Q: What does DFT-r2SCAN give for an O atom (bonded to 2 Ga; 2.50 Å from the defect) at an O vacancy (charge +2; the missing O was bonded to 3 Ga; nearest metals Ga at 2.0 Å, Ga at 2.1 Å, Ga at 2.7 Å, Ga at 2.7 Å and Zn at 3.2 Å) in amorphous Ga-Zn-O with Ga:Zn = 5:1 (remark: such values missed their lab check; a learned potential made the glass; the sign means little, as η is near 1)?
A: The C_Q (e²qQ/h) of ¹⁷O is -4.58 MHz and the EFG asymmetry parameter η is 0.92.

Task: estimate the DFT-r2SCAN result for an O atom (bonded to 2 In, 1 Ga and 1 Zn at 1.82 to 2.33 Å) in amorphous 3:2:1 indium-gallium-zinc oxide (non-defective cell, melt-quench realization 6) (remark: such values missed their lab check; a learned potential made the glass; the sign means little, as η is near 1).
Answer: C_Q (e²qQ/h) of ¹⁷O 2.30 MHz and EFG asymmetry parameter η 0.90

Q: What does DFT-r2SCAN give for an O atom (bonded to 3 In; 2.79 Å from the defect) at interstitial H (charge +1; as a hydroxyl; nearest metals In at 2.6 Å, In at 2.8 Å, In at 2.8 Å, Ga at 3.3 Å and In at 3.6 Å) in amorphous In-Ga-O with In:Ga = 2:1 (remark: such values missed their lab check; a learned potential made the glass)?
A: The C_Q (e²qQ/h) of ¹⁷O is 4.66 MHz and the EFG asymmetry parameter η is 0.61.

Q: What does DFT-r2SCAN give for an O atom (bonded to 1 In and 3 Ga; to 1 In and 2 Ga without the defect; 2.64 Å from the defect) at an O vacancy with two H 4.0 and 5.8 Å away (charge +2; as one H on metal and a hydroxyl; the missing O was bonded to 3 Ga; the metals nearest to the vacant site are Ga at 2.1 Å, Ga at 2.2 Å, Ga at 2.6 Å, Ga at 2.8 Å and Ga at 3.0 Å) in amorphous In-Ga oxide (In:Ga = 1:5) (remark: such values missed their lab check; a learned potential made the glass; includes a lasting rearrangement of the glass)?
A: The C_Q (e²qQ/h) of ¹⁷O is 2.31 MHz and the EFG asymmetry parameter η is 0.49.

Q: What does LAK on r2SCAN geometries give for an O atom (bonded to 2 In and 1 Zn; 2.91 Å from the defect) at an O vacancy (charge 0; the missing O was bonded to 3 In and 1 Zn; nearest metals Zn at 1.8 Å, In at 1.8 Å, In at 2.5 Å, In at 2.7 Å and Zn at 3.8 Å) in amorphous In-Zn oxide (In:Zn = 2:1) (remark: such values missed their lab check; a learned potential made the glass)?
A: The C_Q (e²qQ/h) of ¹⁷O is 5.11 MHz.

Q: What does DFT-r2SCAN give for an O atom (bonded to 3 Ga at 1.83 to 2.11 Å) in amorphous Ga-Zn-O with Ga:Zn = 1:1 (non-defective cell, melt-quench realization 7) (remark: such values missed their lab check; a learned potential made the glass)?
A: The C_Q (e²qQ/h) of ¹⁷O is 5.23 MHz and the EFG asymmetry parameter η is 0.38.

Task: estimate the LAK on r2SCAN geometries result for an O atom (bonded to 1 In and 2 Ga; 3.18 Å from the defect) at interstitial H (charge -1; as a hydroxyl; nearest metals Ga at 2.3 Å, Zn at 2.6 Å, Ga at 2.6 Å, In at 2.8 Å and Zn at 2.9 Å) in amorphous 1:4:1 indium-gallium-zinc oxide (remark: such values missed their lab check; a learned potential made the glass; metals trap two of the electrons, and in HSE06 such forms are almost never as stable as charge +1; includes a lasting rearrangement of the glass).
Answer: C_Q (e²qQ/h) of ¹⁷O 4.49 MHz

Task: estimate the DFT-r2SCAN result for an O atom (bonded to 3 In and 1 Ga; 3.06 Å from the defect) at interstitial H (charge +1; as a hydroxyl; nearest metals Ga at 2.5 Å, In at 2.6 Å, Ga at 2.7 Å, Ga at 2.8 Å and In at 3.2 Å) in amorphous In-Ga-O with In:Ga = 1:2 (remark: such values missed their lab check; a learned potential made the glass).
Answer: C_Q (e²qQ/h) of ¹⁷O 1.59 MHz and EFG asymmetry parameter η 0.73

Q: What does HSE06 on r2SCAN geometries give for an O atom (bonded to 1 Ga and 2 Zn; to 1 Ga and 3 Zn without the defect; 2.76 Å from the defect) at an O vacancy with one H 2.8 Å away (charge -1; as H on metal; the missing O was bonded to 3 Ga; the metals nearest to the vacant site are Ga at 1.5 Å, Ga at 1.6 Å, Ga at 2.5 Å, Zn at 3.3 Å and Zn at 3.7 Å) in amorphous Ga-Zn oxide (Ga:Zn = 1:2) (remark: such values missed their lab check; a learned potential made the glass; metals trap two of the electrons, and in HSE06 such forms are almost never as stable as charge +1)?
A: The C_Q (e²qQ/h) of ¹⁷O is 5.60 MHz.

Q: What does LAK on r2SCAN geometries give for an O atom (bonded to 1 In and 2 Ga; 2.60 Å from the defect) at an O vacancy (charge +2; the missing O was bonded to 3 In and 1 Ga; nearest metals In at 2.4 Å, In at 2.4 Å, In at 2.5 Å, Ga at 2.6 Å and Ga at 2.6 Å) in amorphous In-Ga-Zn oxide (In:Ga:Zn = 2:3:1) (remark: such values missed their lab check; a learned potential made the glass; includes a lasting rearrangement of the glass)?
A: The C_Q (e²qQ/h) of ¹⁷O is 5.30 MHz.

Q: What does DFT-r2SCAN give for an O atom (bonded to 3 Ga at 1.81 to 1.91 Å) in Ga<sub>2</sub>O<sub>3</sub> with an amorphous structure (non-defective cell, melt-quench realization 8) (remark: such values missed their lab check; a learned potential made the glass)?
A: The C_Q (e²qQ/h) of ¹⁷O is 6.07 MHz and the EFG asymmetry parameter η is 0.29.

Task: estimate the HSE06 on r2SCAN geometries result for an O atom (bonded to 2 Ga and 2 Zn; 2.49 Å from the defect) at interstitial H (charge -1; as H on metal; nearest metals Ga at 1.7 Å, Zn at 1.8 Å, Ga at 2.2 Å, Zn at 3.0 Å and Ga at 3.1 Å) in amorphous Ga-Zn-O with Ga:Zn = 2:1 (remark: such values missed their lab check; a learned potential made the glass; usually not the lowest form at this charge).
Answer: C_Q (e²qQ/h) of ¹⁷O 1.84 MHz